Within DFT (r2SCAN), GaP is found to have an E_form of -0.53 eV/atom. Experiment gives it a formation enthalpy of -102 kJ/mol (cubic).
Within PET-OMat-S (machine-learned potential), HfTiN2 (space group P4/mmm) is found to have an E_form of -1.78 eV/atom.
Ga2In3As5 (space group R3m) was studied in DFT (r2SCAN), where its E_form equals -0.38 eV/atom.
A two-dimensional structure of GeSb2Se4 (space group R3m) (1-layer) was studied in PET-OMat-S (machine-learned potential) (remark: doubtful: it includes the strain energy of another functional's geometry), where its E_form equals -0.23 eV/atom.